Calculated properties

Sr2Ti2P2OF2 (I4/mmm, tetragonal) was studied in SevenNet-0 (machine-learned potential), where its bulk modulus B_0 equals 85 GPa.
Zn3TlPAs2 (P-6m2, hexagonal) (ε_biax = -1% in the (0001) plane) was studied in WC, where its calculated band-gap energy equals 0.00 eV.